Calculated properties

At the EAM (force field) level, CuCoFe2 (P2/m, No. 10) (+3.6% biaxial strain in the (001) plane) shows an elastic strain energy of 22.17 meV atom⁻¹ and an avg. in-plane stress (+ = tension) of 7.588 GPa.

According to PET-MAD-S 1.6 (machine-learned potential), MoTi3Si3Ge (Pm, No. 6) (+1% biaxial strain in the (001) plane) has an elastic strain energy of 1.844 meV atom⁻¹ and an avg. in-plane stress (+ = tension) of 1.921 GPa.

At the PBEsol level, In2Ni3Cu (P-6m2, No. 187) (+1% biaxial strain in the (0001) plane, other dimensions held) shows an elastic strain energy of 2.189 meV atom⁻¹.

According to Stillinger-Weber (force field), Zn5Hg3S8 (P3m1, No. 156) (+2% biaxial strain in the (0001) plane) has an elastic strain energy of 7.426 meV atom⁻¹ and an avg. in-plane stress (+ = tension) of 2.729 GPa.

According to non-SCC DFTB (tight binding), silica (SiO2) (C2/c, No. 15) (-4.5% uniaxial strain along [010]) has an elastic strain energy of 3.518 meV atom⁻¹ and a uniaxial normal stress (compression negative) of -1.820 GPa.

According to LDA, HgCdSeTe (P3m1, No. 156) (+2.25% shear strain between [0001] and [11-20]) has an elastic strain energy of 0.576 meV atom⁻¹ and a σ_shear of 0.269 GPa.

According to rev-vdW-DF2, TiPbS3 (R3m, No. 160) (+3% uniaxial strain along [11-20], other dimensions held) has an elastic strain energy of 5.110 meV atom⁻¹ and a uniaxial normal stress (compression negative) of 2.570 GPa.

At the PBE level, titanium monosilicide (TiSi) (Cmmm, No. 65) (-2.4% uniaxial strain along [001]) (remark: doubtful) shows an elastic strain energy of 4.590 meV atom⁻¹.

At the PBEsol level, a sheet of PtO2 (-1.6% biaxial strain in its plane) shows an elastic strain energy of 8.946 meV atom⁻¹ and an average in-plane stress (tensile positive) of -3.025 N/m.

At the PBEsol level, SnGe2Se3 (P-3m1, No. 164) (+1% biaxial strain in the (0001) plane) shows an elastic strain energy of 1.428 meV atom⁻¹ and an avg. in-plane stress (+ = tension) of 0.981 GPa.

According to GFN1-xTB (tight binding), In2AsP (P-4m2) (+1% uniaxial strain along [001]) has an elastic strain energy of 0.314 meV atom⁻¹ and a uniaxial normal stress (compression negative) of 0.375 GPa.

At the PET-OMat-S (machine-learned potential) level, CdMgGe2P4 (I-4, No. 82) (+1.2% biaxial strain in the (001) plane) shows an elastic strain energy of 1.798 meV atom⁻¹ and an avg. in-plane stress (+ = tension) of 1.036 GPa.

At the PBEsol level, InGa4N5 (R-3m, No. 166) (-0.5% biaxial strain in the (0001) plane) shows an elastic strain energy of 0.821 meV atom⁻¹ and an avg. in-plane stress (+ = tension) of -2.662 GPa.

According to PET-OMat-S (machine-learned potential), Zn5CdS3Se3 (Cm, No. 8) (+3% biaxial strain in the (100) plane, other dimensions held) has an elastic strain energy of 16.25 meV atom⁻¹ and an avg. in-plane stress (+ = tension) of 3.544 GPa.

At the PBEsol level, MgZn2O3 (C2/m) (-1.5% biaxial strain in the (001) plane) shows an elastic strain energy of 5.024 meV atom⁻¹ and an avg. in-plane stress (+ = tension) of -5.418 GPa.

At the PBE level, Mg2STe (P3m1, No. 156) (-1% biaxial strain in the (11-20) plane) shows an elastic strain energy of 1.106 meV atom⁻¹ and an avg. in-plane stress (+ = tension) of -0.585 GPa.

According to r2SCAN, In6As5Sb (Pm, No. 6) (+1.5% shear strain between [010] and [100]) has an elastic strain energy of 0.580 meV atom⁻¹ and a σ_shear of 0.424 GPa.

According to MACE-MPA-0 (machine-learned potential), a sheet of NiClI (+2.4% biaxial strain in its plane) has an elastic strain energy of 6.838 meV atom⁻¹ and an average in-plane stress (tensile positive) of 1.064 N/m.

According to PET-OMat-S (machine-learned potential), Si3Ge2Sn (P3m1, No. 156) (+3.6% biaxial strain in the (0001) plane, other dimensions held) has an elastic strain energy of 27.87 meV atom⁻¹ and an avg. in-plane stress (+ = tension) of 4.734 GPa.

According to PBEsol, NbTaO5 (P2/m, No. 10) (+2.4% biaxial strain in the (001) plane) has an elastic strain energy of 2.408 meV atom⁻¹ and an avg. in-plane stress (+ = tension) of 1.135 GPa.

According to LDA, CdI2-type magnesium bromide (+1% biaxial strain in the (0001) plane, other dimensions held) has an elastic strain energy of 1.333 meV atom⁻¹ and an avg. in-plane stress (+ = tension) of 0.798 GPa.

According to r2SCAN, HZO (HfZrO4) (P-4m2, No. 115) (-1% biaxial strain in the (001) plane) has an elastic strain energy of 4.545 meV atom⁻¹ and an avg. in-plane stress (+ = tension) of -6.263 GPa.

At the PBEsol level, Hf2PbBaO6 (P4/mmm, No. 123) (-4.5% biaxial strain in the (001) plane) (remark: doubtful) shows an elastic strain energy of 83.90 meV atom⁻¹.

At the PBEsol level, A7 antimony (+2.25% biaxial strain in the (11-20) plane, other dimensions held) (remark: doubtful) shows an elastic strain energy of 7.858 meV atom⁻¹.

According to PET-OMAD-S (machine-learned potential), CuPt-type GaInAs2 (-0.5% biaxial strain in the (0001) plane) has an elastic strain energy of 0.520 meV atom⁻¹ and an avg. in-plane stress (+ = tension) of -0.631 GPa.

At the MACE-MPA-0+D3(BJ) (machine-learned potential) level, GaIn3Se3S (P3m1, No. 156) (+2% biaxial strain in the (0001) plane) shows an elastic strain energy of 6.490 meV atom⁻¹ and an avg. in-plane stress (+ = tension) of 1.765 GPa.

According to SevenNet-l3i5 (machine-learned potential), alpha-Ta5Si3 (I4/mcm) (-1% biaxial strain in the (001) plane) has an elastic strain energy of 2.909 meV atom⁻¹ and an avg. in-plane stress (+ = tension) of -2.937 GPa.

At the SCAN level, Ge3Si (P3m1) (+2.25% shear strain between [0001] and [11-20]) shows an elastic strain energy of 1.613 meV atom⁻¹ and a σ_shear of 1.065 GPa.

At the LDA level, InAl3N4 (Pm-3m, No. 221) (-3% uniaxial strain along [110]) shows an elastic strain energy of 13.02 meV atom⁻¹ and a uniaxial normal stress (compression negative) of -15.00 GPa.

According to MACE-MPA-0 (machine-learned potential), Al3In2P2As3 (R3m, No. 160) (-0.5% biaxial strain in the (11-20) plane) has an elastic strain energy of 0.510 meV atom⁻¹ and an avg. in-plane stress (+ = tension) of -0.670 GPa.

According to PET-OMAD-S (machine-learned potential), Pb4S3Se (R-3m) (+3% shear strain between [1-100] and [0001]) has an elastic strain energy of 3.226 meV atom⁻¹ and a σ_shear of 1.289 GPa.

According to PET-OMAD-S (machine-learned potential), AlRu2Ta (P4/mmm, No. 123) (+1.5% uniaxial strain along [100]) has an elastic strain energy of 3.046 meV atom⁻¹ and a uniaxial normal stress (compression negative) of 4.531 GPa.